When Al(C$_2$H$_5$)$_3$ adsorbed on Al-terminated Al$_3$Ta(110) precovered with 5.0 I per nm² (1.4 nm² surface supercell) is calculated with r2SCAN+rVV10//rev-vdW-DF2 (remark: a rough estimate, and no saddle), the adlayer penetration energy, referenced to the gas-phase molecule is 0.08 eV.